According to r²SCAN, cubic Sc3Ga (No. 221) has a cell length a of 4.376 Å, a D_calc of 4.053 g cm⁻³ and an average nearest-neighbor distance of 3.095 Å.
According to PET-OMat-S (machine-learned potential), tetragonal ScRhGa5 (No. 123) has a polycrystalline shear modulus in the Voigt-Reuss-Hill approximation of 40.06 GPa, a modulus of elasticity (Hill average) of 104.5 GPa, an elastic constant C11 of 148.2 GPa, an elastic constant C12 of 40.00 GPa, an elastic constant C13 of 68.35 GPa and an elastic constant C33 of 153.3 GPa.
According to HSE, Ge5SSeTe3 (Cm) (-2% biaxial strain in the (001) plane) has a calculated smallest valence-to-conduction band gap at the same k-point of 0.964 eV, a total energy per atom referenced to zero strain of 3.927 meV atom⁻¹ and an average in-plane stress (tensile positive) of -1.263 GPa.
According to RPA@r²SCAN, rhombohedral BaRhAl2 (No. 166) has an E_form of -0.55 eV per atom.
According to LDA, monoclinic Cd2HgSe2Te (No. 8) has a volume per atom of 29.6 A^3/atom.
According to r²SCAN, Cd2SrO3 (P-3m1) has a volume per atom of 14.4 A^3/atom.
According to r²SCAN, cubic TiIr6Rh (No. 225) has an e-ph coupling constant of 0.368 and a 300 K electron mean free path of 7.858 nm.
At the r²SCAN+D4 level, orthorhombic ordered Hg0.75Zn0.25Te (No. 38) (at 4 GPa) shows a calculated smallest valence-to-conduction band gap at the same k-point of 0.184 eV.